Computed values

We ran r²SCAN with HSE06's shift on 40.8La2O3-59.2BaO glass (mol%) (remark: a learned potential made the glass) and found that its calculated Tauc-plot optical bandgap is 4.35 eV and its index of refraction (n) for 633 nm light is 2.016.
We ran r2SCAN on 36.5In2O3-22.2Ga2O3-31.7ZnO-9.5ZrO2 glass (mol%) (remark: a learned potential made the glass) and found that its static k value is 15.1.
We ran r²SCAN+rVV10 on Si0.54Al0.3B0.16O0.812N0.638 glass (remark: a learned potential made the glass) and found that its density is 2.672 g/cm3, its Young's modulus E is 133 GPa, its cation coordination number (mean) is 3.84, its avg. bond length is 1.699 Å and its energy of formation is -2.04 eV atom⁻¹.
When Co70B22Mo8 glass is calculated with r2SCAN (remark: a learned potential made the glass), the density is 8.515 g/cm3, the average number of nearest neighbors per atom is 12.2, the avg. bond length is 2.422 Å and the energy of formation is 0.0369 eV atom⁻¹.